ScHf2N2 (space group Immm), tantalum dissolved at low concentration
functional: r2SCAN meta-GGA
E_sol(Ta_Hf): 0.74 eV
Hf-site substitutional solution enthalpy of Ta at solute saturation: 0.74 eV
volume change per Ta atom substituting for Hf: -2.8 Å³